We ran r2SCAN on HfFe4Ge2(100) in P4_2/mnm, tetragonal (3.5-Å-thick slab) and found that its magnetic moment per atom is 1.38 μB per atom.

We ran PBEsol on P_C in monoclinic disilver carbonate (x_P = 12.5%) and found that its theoretical electronic gap between occupied and empty levels is 0.000 eV.

When GaAl4As2Sb3(100) in I-4m2, tetragonal (4.2-Å-thick slab) is calculated with HSE06, the average nearest-neighbour interatomic distance is 2.508 Å, the slab thickness d between the centres of the outermost atoms is 3.402 Å and the shortest nearest-neighbor distance is 2.389 Å.

When TaW(110) in Fd-3m, cubic (4.5-Å-thick slab) is calculated with r2SCAN+SOC, the E_vac − EF is 4.63 eV.

We ran r2SCAN on CsCl-type rhodium aluminide and found that its cell volume per atom is 13.2 Å³/atom.

When a neutral As-on-Pt antisite (4-fold site) in BaPt2As2 in I4/mmm (30-atom cell) is calculated with PBEsol, the average DOS within approximately ±0.4 eV of the Fermi level is 0.365 states/eV per atom.

When Au_i^× in Au3Al2 in R-3m, rhombohedral (35-atom simulation cell, Au-rich chemical potentials) is calculated with HSE06 (remark: doubtful: it includes the strain energy of another functional's geometry), the energy of formation is 1.43 eV.

We ran r2SCAN+D3(BJ)-ATM on HfZrTa2Sn2 in Fmm2, orthorhombic and found that its average DOS within approximately ±0.4 eV of the Fermi level is 0.495 states/eV per atom.

When CsTbS2 in R-3m, rhombohedral is calculated with r2SCAN, the magnetic moment per atom is 1.50 μB per atom.

When Sb_i^× in Au5SiSb in P4/mmm, tetragonal (28-atom host supercell, chemical potentials taken from the elemental phases) is calculated with PET-OMat-S (machine-learned potential), the energy of formation is 1.73 eV.

When Pb_Te^× in PbTe2 in Pa-3, cubic (24 atoms/cell) is calculated with mTASK, the theoretical maximum bandgap in the neighbourhood of the Fermi energy is 0.478 eV and the theoretical electronic gap between occupied and empty levels is 0.000 eV.

We ran HSEsol on InGa3PAs3(010) in P1, triclinic (8.1-Å-thick slab) and found that its theoretical min. direct gap is 1.935 eV.

We ran HISS on a neutral Te-on-Sb antisite (next to 2 Se and 4 Te) in a sheet of Sb2SeTe2 (20-atom cell) (remark: doubtful) and found that its E_vac − EF is 4.86 eV.

When the (10-10) surface of La3RhAl3Ge2 in P-62m (6.2 Å film) is calculated with PBEsol, the γ_surf is 1.13 J/m2.

When a (10-10)-oriented film of Co3AuSn2 (≈11-Å-thick layer with the outermost Sn substituted by Bi, indices in the ordered crystal's lattice basis) is calculated with PBEsol, the magnetic moment per atom is 0.36 μB per atom.

When B_i^× in FeCoPt2 in I4/mmm, tetragonal (32-atom host supercell, chemical potentials taken from the elemental phases) is calculated with PET-OMat-S (machine-learned potential), the energy of formation is 0.45 eV.

We ran PBEsol on PdTl2Cl6 in Fm-3m and found that its bulk modulus K is 21 GPa.

When Mg_Cu in L12 AuCu3 in Pm-3m, cubic (x_Mg = 8.33%) is calculated with HSE06, the average DOS within approximately ±0.4 eV of the Fermi level is 0.229 states/eV per atom.

We ran r2SCAN on Hg_Zn^× in MgHg2ZnTe4 in R3m, rhombohedral (32 atoms/cell) and found that its theoretical maximum bandgap in the neighbourhood of the Fermi energy is 0.283 eV and its theoretical electronic gap between occupied and empty levels is 0.283 eV.

We ran HSE06 on Cd_Al in YPd2Al3 in P6/mmm, hexagonal (site fraction 1/18) and found that its average DOS within approximately ±0.4 eV of the Fermi level is 0.355 states/eV per atom.

We ran PBEsol on Mo_Nb (next to 1 C and 4 N) in AlNbCN in P3m1, trigonal (site fraction 1/12) and found that its energy of substitution is 1.20 eV.

We ran HSE06 on KGaTe2 in I-42d, tetragonal and found that its cell volume per atom is 36.9 Å³/atom.

When CsKPt2O4(010) in Amm2, orthorhombic (12.7-Å-thick slab) is calculated with PBEsol, the average DOS within approximately ±0.2 eV of the Fermi level is 0.531 states/eV per atom.

We ran HSEsol on the (11-20) surface of Nb2CuCS2 in P3m1 (6.6 Å film) (remark: doubtful: it includes the strain energy of another functional's geometry) and found that its γ_surf is 1.57 J/m2.